DFT results

We ran ωB97M-V/SMD//B3LYP-D4 on the combined attack of HF(aq) and H3O⁺(aq) that cleaves the Si–N bond in silicon nitride modeled as the cluster Si(NH2)3-NHSi(NH2)3 (3 further explicit waters, etchant at 1 mol/L, its parts already together, associative path) (remark: this method missed its lab check) and found that its Gibbs energy of the third intermediate relative to the separated reactants (adduct, 25 °C) is -101.5 kJ/mol, its Gibbs energy of the fourth transition state relative to the separated reactants (H transfer, 25 °C) is -95.5 kJ/mol, its Gibbs energy of the fourth intermediate relative to the separated reactants (adduct, 25 °C) is -127.2 kJ/mol, its Gibbs energy of the fifth transition state relative to the separated reactants (H transfer, 25 °C) is -121.0 kJ/mol, its Gibbs energy of the fifth intermediate relative to the separated reactants (adduct, 25 °C) is -164.6 kJ/mol and its Gibbs energy of the sixth intermediate relative to the separated reactants (adduct, 25 °C) is -123.5 kJ/mol.
We ran LC-ωPBE-D3(BJ)/SMD//B3LYP-D4 on HF-mediated hydrolytic cleavage of the Si–Cl bond of SiCl3-Cl in water (3 further explicit waters, etchant at 1 mol/L, associative path) (remark: this method missed its lab check) and found that its Gibbs energy of the third intermediate relative to the separated reactants (adduct, 25 °C) is 25.2 kJ/mol, its Gibbs energy of the fourth transition state relative to the separated reactants (Si-Cl breaks, 25 °C) is 28.2 kJ/mol and its Gibbs energy of the product complex relative to the separated reactants (25 °C) is -18.6 kJ/mol.
We ran PBE0-D3(BJ)/SMD//B3LYP-D4 on the aqueous cleavage of the Si-O bond of Si(NH2)3-OSiH3 (a cluster model of silicon oxynitride) by HF (3 further explicit waters, etchant at 1 mol/L, associative path) (remark: this method missed its lab check) and found that its Gibbs energy of the third intermediate relative to the separated reactants (adduct, 25 °C) is -59.8 kJ/mol, its Gibbs energy of the fourth transition state relative to the separated reactants (Si-O breaks, 25 °C) is 5.4 kJ/mol and its Gibbs energy of the product complex relative to the separated reactants (25 °C) is -65.8 kJ/mol.
We ran LC-ωPBE-D3(BJ)/SMD//B3LYP-D4 on the aqueous cleavage of the Si-O bond of SiF3-OSi(OH)3 (a cluster model of SiO2) by two HF (3 further explicit waters, etchant at 1 mol/L, its parts already together, associative path) (remark: this method missed its lab check) and found that its Gibbs energy of the third intermediate relative to the separated reactants (adduct, 25 °C) is -6.9 kJ/mol, its Gibbs energy of the fourth transition state relative to the separated reactants (Si-O breaks, 25 °C) is 7.7 kJ/mol and its Gibbs energy of the product complex relative to the separated reactants (25 °C) is -7.0 kJ/mol.